| crystal | symmetry | theory | remark | result |
|---|---|---|---|---|
| Mg2OS | Pmmn | r2SCAN meta-GGA | - | aa component of the lattice thermal conductivity tensor at room temperature (BTE with r2SCAN force constants) 8.05 W m-1 K-1; κL along b at room temperature (r2SCAN, phonon BTE) 12.04 W m-1 K-1; c-axis phonon thermal conductivity κph at room temperature (Boltzmann transport equation, r²SCAN meta-GGA) 6.26 W m-1 K-1; mean free path above which phonons carry half of the heat at room temperature (Boltzmann transport, r²SCAN) 10.7 nm; r2SCAN-BTE orientationally averaged lattice thermal conductivity at room temperature in the isotopically pure limit 9.05 W m-1 K-1; 4-phonon to total scattering rate ratio for heat-carrying modes (phonon BTE, r2SCAN, 300 K) 13.6 % |
| SnGaAgSe4 | I-4, #82 | r2SCAN+rVV10 | - | aa component of the lattice thermal conductivity tensor at room temperature (BTE with r2SCAN force constants) 2.03 W m-1 K-1; κL along b at room temperature (r2SCAN, phonon BTE) 2.03 W m-1 K-1; c-axis phonon thermal conductivity κph at room temperature (Boltzmann transport equation, r²SCAN meta-GGA) 2.28 W m-1 K-1; mean free path above which phonons carry half of the heat at room temperature (Boltzmann transport, r²SCAN) 64.5 nm; r2SCAN-BTE orientationally averaged lattice thermal conductivity at room temperature in the isotopically pure limit 2.13 W m-1 K-1; 4-phonon to total scattering rate ratio for heat-carrying modes (phonon BTE, r2SCAN, 300 K) 18.6 % |
| GaAlP2 | P-4m2 | r2SCAN meta-GGA | - | aa component of the lattice thermal conductivity tensor at room temperature (BTE with r2SCAN force constants) 57.20 W m-1 K-1; κL along b at room temperature (r2SCAN, phonon BTE) 57.20 W m-1 K-1; c-axis phonon thermal conductivity κph at room temperature (Boltzmann transport equation, r²SCAN meta-GGA) 43.28 W m-1 K-1; mean free path above which phonons carry half of the heat at room temperature (Boltzmann transport, r²SCAN) 322.3 nm; r2SCAN-BTE orientationally averaged lattice thermal conductivity at room temperature in the isotopically pure limit 54.04 W m-1 K-1; 4-phonon to total scattering rate ratio for heat-carrying modes (phonon BTE, r2SCAN, 300 K) 5.7 % |
| spinel MgY2Se4 | - | r2SCAN meta-GGA | - | aa component of the lattice thermal conductivity tensor at room temperature (BTE with r2SCAN force constants) 5.96 W m-1 K-1; κL along b at room temperature (r2SCAN, phonon BTE) 5.96 W m-1 K-1; c-axis phonon thermal conductivity κph at room temperature (Boltzmann transport equation, r²SCAN meta-GGA) 5.96 W m-1 K-1; mean free path above which phonons carry half of the heat at room temperature (Boltzmann transport, r²SCAN) 94.7 nm; r2SCAN-BTE orientationally averaged lattice thermal conductivity at room temperature in the isotopically pure limit 6.04 W m-1 K-1; 4-phonon to total scattering rate ratio for heat-carrying modes (phonon BTE, r2SCAN, 300 K) 9.3 % |
| Ca2Ge3O8 | C2/m, #12 | r2SCAN meta-GGA | - | aa component of the lattice thermal conductivity tensor at room temperature (BTE with r2SCAN force constants) 7.41 W m-1 K-1; κL along b at room temperature (r2SCAN, phonon BTE) 6.07 W m-1 K-1; c-axis phonon thermal conductivity κph at room temperature (Boltzmann transport equation, r²SCAN meta-GGA) 10.00 W m-1 K-1; mean free path above which phonons carry half of the heat at room temperature (Boltzmann transport, r²SCAN) 43.2 nm; r2SCAN-BTE orientationally averaged lattice thermal conductivity at room temperature in the isotopically pure limit 7.67 W m-1 K-1; 4-phonon to total scattering rate ratio for heat-carrying modes (phonon BTE, r2SCAN, 300 K) 6.2 % |
| Mg2HgZn2Se5 | I-4m2 | r2SCAN meta-GGA | - | aa component of the lattice thermal conductivity tensor at room temperature (BTE with r2SCAN force constants) 3.20 W m-1 K-1; κL along b at room temperature (r2SCAN, phonon BTE) 3.20 W m-1 K-1; c-axis phonon thermal conductivity κph at room temperature (Boltzmann transport equation, r²SCAN meta-GGA) 1.17 W m-1 K-1; mean free path above which phonons carry half of the heat at room temperature (Boltzmann transport, r²SCAN) 14.4 nm; r2SCAN-BTE orientationally averaged lattice thermal conductivity at room temperature in the isotopically pure limit 2.62 W m-1 K-1; 4-phonon to total scattering rate ratio for heat-carrying modes (phonon BTE, r2SCAN, 300 K) 24.8 % |
| zircon-type YAsO4 | - | r2SCAN meta-GGA | - | aa component of the lattice thermal conductivity tensor at room temperature (BTE with r2SCAN force constants) 11.11 W m-1 K-1; κL along b at room temperature (r2SCAN, phonon BTE) 11.11 W m-1 K-1; c-axis phonon thermal conductivity κph at room temperature (Boltzmann transport equation, r²SCAN meta-GGA) 17.98 W m-1 K-1; mean free path above which phonons carry half of the heat at room temperature (Boltzmann transport, r²SCAN) 36.9 nm; r2SCAN-BTE orientationally averaged lattice thermal conductivity at room temperature in the isotopically pure limit 13.41 W m-1 K-1; 4-phonon to total scattering rate ratio for heat-carrying modes (phonon BTE, r2SCAN, 300 K) 5.6 % |
| Na4TeO5 | P-1 | r2SCAN meta-GGA | - | aa component of the lattice thermal conductivity tensor at room temperature (BTE with r2SCAN force constants) 1.31 W m-1 K-1; κL along b at room temperature (r2SCAN, phonon BTE) 1.26 W m-1 K-1; c-axis phonon thermal conductivity κph at room temperature (Boltzmann transport equation, r²SCAN meta-GGA) 1.30 W m-1 K-1; mean free path above which phonons carry half of the heat at room temperature (Boltzmann transport, r²SCAN) 2.8 nm; r2SCAN-BTE orientationally averaged lattice thermal conductivity at room temperature in the isotopically pure limit 1.32 W m-1 K-1; 4-phonon to total scattering rate ratio for heat-carrying modes (phonon BTE, r2SCAN, 300 K) 20.5 % |
| Cr2Ba3Se6 | R-3c, #167 | r2SCAN meta-GGA | without scattering by spins | aa component of the lattice thermal conductivity tensor at room temperature (BTE with r2SCAN force constants) 1.13 W m-1 K-1; κL along b at room temperature (r2SCAN, phonon BTE) 1.13 W m-1 K-1; c-axis phonon thermal conductivity κph at room temperature (Boltzmann transport equation, r²SCAN meta-GGA) 1.51 W m-1 K-1; r2SCAN-BTE orientationally averaged lattice thermal conductivity at room temperature in the isotopically pure limit 1.27 W m-1 K-1; r2SCAN Boltzmann-transport lattice thermal conductivity κl along the best-conducting direction at room temperature 1.51 W m-1 K-1 |
| Mg2NF | I41/amd | r2SCAN+rVV10 | - | aa component of the lattice thermal conductivity tensor at room temperature (BTE with r2SCAN force constants) 16.69 W m-1 K-1; κL along b at room temperature (r2SCAN, phonon BTE) 16.69 W m-1 K-1; c-axis phonon thermal conductivity κph at room temperature (Boltzmann transport equation, r²SCAN meta-GGA) 10.63 W m-1 K-1; mean free path above which phonons carry half of the heat at room temperature (Boltzmann transport, r²SCAN) 64.7 nm; r2SCAN-BTE orientationally averaged lattice thermal conductivity at room temperature in the isotopically pure limit 14.98 W m-1 K-1; 4-phonon to total scattering rate ratio for heat-carrying modes (phonon BTE, r2SCAN, 300 K) 17.9 % |
| NbBr4 | C2/m | r2SCAN+rVV10 | - | aa component of the lattice thermal conductivity tensor at room temperature (BTE with r2SCAN force constants) 0.70 W m-1 K-1; κL along b at room temperature (r2SCAN, phonon BTE) 4.39 W m-1 K-1; c-axis phonon thermal conductivity κph at room temperature (Boltzmann transport equation, r²SCAN meta-GGA) 0.71 W m-1 K-1; mean free path above which phonons carry half of the heat at room temperature (Boltzmann transport, r²SCAN) 14.0 nm; r2SCAN-BTE orientationally averaged lattice thermal conductivity at room temperature in the isotopically pure limit 1.92 W m-1 K-1; 4-phonon to total scattering rate ratio for heat-carrying modes (phonon BTE, r2SCAN, 300 K) 17.6 % |
| Ga2SiTe | I-42d | r2SCAN meta-GGA | - | aa component of the lattice thermal conductivity tensor at room temperature (BTE with r2SCAN force constants) 12.26 W m-1 K-1; κL along b at room temperature (r2SCAN, phonon BTE) 12.26 W m-1 K-1; c-axis phonon thermal conductivity κph at room temperature (Boltzmann transport equation, r²SCAN meta-GGA) 10.89 W m-1 K-1; mean free path above which phonons carry half of the heat at room temperature (Boltzmann transport, r²SCAN) 156.7 nm; r2SCAN-BTE orientationally averaged lattice thermal conductivity at room temperature in the isotopically pure limit 12.19 W m-1 K-1; 4-phonon to total scattering rate ratio for heat-carrying modes (phonon BTE, r2SCAN, 300 K) 9.5 % |
| PtCs2C2 | P-3m1, #164 | r2SCAN meta-GGA | - | aa component of the lattice thermal conductivity tensor at room temperature (BTE with r2SCAN force constants) 1.12 W m-1 K-1; κL along b at room temperature (r2SCAN, phonon BTE) 1.12 W m-1 K-1; c-axis phonon thermal conductivity κph at room temperature (Boltzmann transport equation, r²SCAN meta-GGA) 15.45 W m-1 K-1; mean free path above which phonons carry half of the heat at room temperature (Boltzmann transport, r²SCAN) 18.3 nm; r2SCAN-BTE orientationally averaged lattice thermal conductivity at room temperature in the isotopically pure limit 5.93 W m-1 K-1; 4-phonon to total scattering rate ratio for heat-carrying modes (phonon BTE, r2SCAN, 300 K) 19.9 % |
| ordered BeTe0.5Se0.5 | I-42d, #122 | r2SCAN meta-GGA | - | aa component of the lattice thermal conductivity tensor at room temperature (BTE with r2SCAN force constants) 42.04 W m-1 K-1; κL along b at room temperature (r2SCAN, phonon BTE) 42.04 W m-1 K-1; c-axis phonon thermal conductivity κph at room temperature (Boltzmann transport equation, r²SCAN meta-GGA) 42.63 W m-1 K-1; mean free path above which phonons carry half of the heat at room temperature (Boltzmann transport, r²SCAN) 172.4 nm; r2SCAN-BTE orientationally averaged lattice thermal conductivity at room temperature in the isotopically pure limit 65.30 W m-1 K-1; 4-phonon to total scattering rate ratio for heat-carrying modes (phonon BTE, r2SCAN, 300 K) 6.0 % |
| Ga2CuAsS2 | I-4m2, #119 | r2SCAN+rVV10 | - | aa component of the lattice thermal conductivity tensor at room temperature (BTE with r2SCAN force constants) 12.95 W m-1 K-1; κL along b at room temperature (r2SCAN, phonon BTE) 12.95 W m-1 K-1; c-axis phonon thermal conductivity κph at room temperature (Boltzmann transport equation, r²SCAN meta-GGA) 8.64 W m-1 K-1; mean free path above which phonons carry half of the heat at room temperature (Boltzmann transport, r²SCAN) 166.6 nm; r2SCAN-BTE orientationally averaged lattice thermal conductivity at room temperature in the isotopically pure limit 11.61 W m-1 K-1; 4-phonon to total scattering rate ratio for heat-carrying modes (phonon BTE, r2SCAN, 300 K) 13.5 % |
| ZnTmAsO | P4/nmm, #129 | r2SCAN meta-GGA | - | aa component of the lattice thermal conductivity tensor at room temperature (BTE with r2SCAN force constants) 6.97 W m-1 K-1; κL along b at room temperature (r2SCAN, phonon BTE) 6.97 W m-1 K-1; c-axis phonon thermal conductivity κph at room temperature (Boltzmann transport equation, r²SCAN meta-GGA) 2.57 W m-1 K-1; mean free path above which phonons carry half of the heat at room temperature (Boltzmann transport, r²SCAN) 16.3 nm; r2SCAN-BTE orientationally averaged lattice thermal conductivity at room temperature in the isotopically pure limit 5.53 W m-1 K-1; 4-phonon to total scattering rate ratio for heat-carrying modes (phonon BTE, r2SCAN, 300 K) 9.0 % |